Simulation summary

r²SCAN on r²SCAN+rVV10 geometries gives the adsorbed product of the step Pt(MeCp)Me3 → Pt(MeCp)Me2* + Me* on Ru(0001), with a quarter layer of O in hcp hollows (2×2) (coverage 0.99 per nm²) (remark: the product may have lower forms) a surface work function in the presence of the adsorbate of 3.73 eV.
r²SCAN on r²SCAN+rVV10 geometries gives intact adsorbed NF3 on adsorbate-free Ir(111) (θ = 0.98 nm⁻²) (remark: at best metastable, as a reacted form is lower) a surface work function in the presence of the adsorbate of 5.31 eV.